{"formula": "antipolar orthorhombic (Pbca) Hf0.5Zr0.5O2 co-doped with 9.38 cat.% Al and 9.38 cat.% V", "case": "fully relaxed, single Hf13Zr13Al3V3O64 SQS", "xc": "r²SCAN+rVV10", "remark": "not checked against measurements", "energy relative to the polar Pca21 phase [meV per formula unit]": 37.3}
{"formula": "Y,H-codoped monoclinic HfO2 (P21/c) with Y on 3.12% of cation sites and H on 1.56% of anion sites", "case": "fully relaxed, single Hf31YO63H SQS", "xc": "DFT-LDA", "remark": "not checked against measurements", "shortest edge of the pseudocubic cell [Å]": 5.060, "middle edge of the pseudocubic cell [Å]": 5.143, "longest edge of the pseudocubic cell [Å]": 5.225}
{"formula": "a-InGaZnO (In:Ga:Zn = 1:2:1)", "case": "O atom (bonded to 2 Ga and 1 Zn; 3.89 Å from the defect) at an O vacancy holding one H (charge +1; as H on metal; the missing O was bonded to 2 In, 1 Ga and 1 Zn; nearest metals Zn at 2.0 Å, In at 2.2 Å, In at 2.3 Å, Ga at 2.5 Å and In at 3.3 Å)", "xc": "LAK on r²SCAN geometries", "remark": "such values missed their lab check; a learned potential made the glass", "quadrupole coupling C_Q of ¹⁷O [MHz]": 4.50}
{"formula": "gas-phase abstraction pathway from SiCl(CH3)3 + CF3 to SiCl(CH2)(CH3)2 + CHF3", "xc": "ωB97M-V//ωB97X-D3(BJ)", "remark": "this method missed its lab check on activation energies", "activation enthalpy at 298 K (from separated reactants, doublet path) [kJ/mol]": 35.3}
{"formula": "gas-phase conversion of HfI4 to Hf(SiCl3)I3 via silylation by SiHCl3 with release of HI", "xc": "ωB97X-D3(BJ)", "remark": "an atom bridges the metal and another atom in the product", "Hf-Si distance (new bond in the first product) [Å]": 2.63, "Hf-Si Mayer bond order (new bond in the first product)": 0.79, "Hirshfeld charge on the Hf in the first product [e]": 0.35}
{"formula": "an O dangling bond (backed by two Al) with added H near the interface of amorphous Al2O3 on monolayer WSe2", "case": "1.5 Å into the amorphous Al2O3 from interface 1", "xc": "r²SCAN+rVV10", "remark": "one site in one model; a lower structure may be missing; not checked against measurements", "binding energy (positive if bound) relative to a free H atom (Fermi level at the VBM of monolayer WSe2) [eV]": 4.71, "binding energy (positive if bound) relative to a free H atom (Fermi level at mid-gap of monolayer WSe2) [eV]": 4.00, "binding energy (positive if bound) relative to a free H atom (Fermi level at the CBM of monolayer WSe2) [eV]": 3.30}
{"formula": "pristine (10-10)-oriented slab of wurtzite-phase ZnO", "case": "Si atom (in H4Si2; bonded to 2 H and Si, and to O of the surface; one of 2 alike) of reacted Si2H6 (split into H4Si2 (on O and Zn) and 2 × H (on Zn)), coverage = 0.75/nm2", "xc": "r²SCAN on r²SCAN+rVV10 geometries", "remark": "other products may be lower", "Bader charge of Si (ground state) [e]": 2.10, "Bader charge of Si (with the core hole, counting its charge) [e]": 1.22, "adsorbate's gain of Bader electrons with the core hole (which overstates the charge transfer)": 0.47, "range of the initial-state Si 2p3/2 shifts over the like atoms (highest less lowest) [eV]": 0.14}
{"formula": "gallium zinc oxide (amorphous, 1 Ga per 1 Zn)", "case": "O atom (bonded to 2 Ga and 1 Zn; 2.45 Å from the defect) at an O vacancy holding one H (charge +1; as H on metal; the missing O was bonded to 2 Ga and 1 Zn; nearest metals Ga at 1.8 Å, Ga at 1.9 Å, Zn at 2.6 Å, Zn at 2.9 Å and Ga at 3.3 Å)", "xc": "LAK on r²SCAN geometries", "remark": "such values missed their lab check; a learned potential made the glass", "quadrupole coupling C_Q of ¹⁷O [MHz]": 4.80}
{"formula": "1.4×10²¹ cm⁻³ C-doped InAlP2 (P-4m2 host, In-site dopant fraction 12.5%)", "case": "ordered (non-random) alloy, ordered array of neutral dopants, undoped-host r2SCAN cell, site point group Cs, SOC off", "xc": "r2SCAN meta-GGA", "remark": "not checked against measurements; another form is close in energy, and other methods may prefer it", "share of the conduction band edge on C [%]": 2.0, "spin splitting of the conduction band edge (minority minus majority) [eV]": 0.012}
{"formula": "hydroxylated monoclinic HfO2(-111), with 2.3 terminal OH, 2.3 bridging OH and 2.3 H2O per nm²", "case": "surface Hf atom (bonded to 6 O, and to Cl of the adsorbate; 2.4 Å below the adsorbate-free surface's top heavy atom) beside reacted HCl (split into Cl (on Hf) and H (on O)), coverage 0.76 per nm²", "xc": "PBEsol ΔSCF on r²SCAN+rVV10 geometries", "remark": "its lab check passed, but had no case like this; its calibration, in a metal, may not carry over; other products may be lower; less sure for a transition metal in a compound", "core-level Hf 4f7/2 binding energy (from the vacuum level of the adsorbate-free surface, calibrated to one measured line) [eV]": 20.72}
{"formula": "Ru(0001) with 1.0 I per nm² on its terrace", "case": "etch step *RuI + *I → RuI2(g) (the Ru is an adatom, and takes I from the terrace), 1.01 nm² cell", "xc": "RPBE//r²SCAN+rVV10", "remark": "not checked against measurements; its electronic state is in doubt; the initial surface has a lower form", "reaction energy (to the adsorbed products, before desorption) [eV]": -0.06}
{"formula": "Si dangling bond (three C back-bonds) near the nitrided SiO2/4H-SiC(0001) and (000-1) interfaces", "case": "0.7 Å into the 4H-SiC from interface 1, the Si face, (0001), of 4H-SiC against nitrided SiO2, total charge 0, reaction: Si• + H2S → Si-SH + H", "xc": "HISS", "remark": "one path at one site in one model; the bonds that change differ from those named; the end is hardly a minimum; not checked against measurements", "energy of the final state relative to the neutral dangling bond alone and H2S in the gas [eV]": 1.00}